Computed values

A surface Mo atom (bonded to H and 10 Mo, and to 2 C of the adsorbate; 0.1 Å above the adsorbate-free surface's top heavy atom) beside intact adsorbed acetylacetone (enol) on bare Mo(110) (coverage 0.89 per nm²) was studied in r2SCAN on r2SCAN+rVV10 geometries, where its ground-state q_Bader(Mo) equals 0.17 e and its Bader charge on core-ionised Mo, counting the hole's positive charge equals -0.27 e.